{"compound": "ordered In0.5Ga0.25Al0.25Sb0.5As0.5", "space_group": "Cm, no. 8", "system": "uniaxial strain ε = +1.6% along [001]", "method": "DFT (r2SCAN)", "distance from aluminum to the furthest atom in its first coordination sphere [angstrom]": 2.766, "avg. transverse strain ε_T [%]": -0.388}
{"compound": "HgHO", "space_group": "C2/m, no. 12", "method": "r2SCAN+D3(BJ)", "remark": "without LO-TO splitting", "ω_max(Γ) [cm⁻¹]": 4202}
{"compound": "Cu2MnHfS4", "space_group": "I-42m, no. 121", "system": "(010) in-plane biaxial strain of -1%", "method": "PET-OMat-S (machine-learned potential)", "average volume per atom [A^3/atom]": 20.1}
{"compound": "Nb3V3Fe2", "space_group": "C2/m, no. 12", "method": "DFT (r2SCAN)", "density [g/cc]": 7.966, "average nearest-neighbour interatomic distance [angstrom]": 2.623, "cell length a [angstrom]": 8.529, "unit cell dimension b [angstrom]": 6.113, "cell length c [angstrom]": 6.086, "conventional unit cell angle β [°]": 134.5}
{"compound": "C10H10Br6IN2P", "space_group": "C2/m, no. 12", "system": "at a pressure of 1 GPa", "method": "r2SCAN+D3(BJ)", "average volume per atom [A^3/atom]": 14.9}
{"compound": "NiPt", "space_group": "Pmma, no. 51", "system": "at a pressure of 9 GPa", "method": "DFT (r2SCAN)", "average volume per atom [A^3/atom]": 12.7}
{"compound": "CClN", "space_group": "Imm2", "method": "HSE06+D3", "computed VBM–CBM gap [eV]": 7.05}
{"compound": "Hf3ZrC2S2", "space_group": "P-6m2", "system": "P-6m2 order with 15% unlike pairs", "method": "DFT (PBEsol)", "average volume per atom [A^3/atom]": 14.6}
{"compound": "Ba2CdSeO6", "space_group": "Fm-3m, no. 225", "method": "hybrid DFT (HSE06)", "K_0 [GPa]": 128}
{"compound": "K3MnO4 (potassium hypomanganate)", "space_group": "I-42m, no. 121", "method": "DFT (PBEsol)", "net magnetic moment μ [μB per atom]": 0.25}
{"compound": "cubic potassium tantalate", "system": "+2% (110) biaxial strain, out-of-plane dimension fixed", "method": "MACE-MPA-0 (machine-learned potential)", "total energy per atom referenced to zero strain [meV atom⁻¹]": 13.08, "average in-plane stress (tensile positive) [GPa]": 7.674}
{"compound": "ordered In0.25Ga0.375Al0.375As", "space_group": "P3m1, no. 156", "system": "-2.4% (10-10) biaxial strain, out-of-plane dimension fixed", "method": "DFT (PBEsol)", "average in-plane stress (tensile positive) [GPa]": -4.325}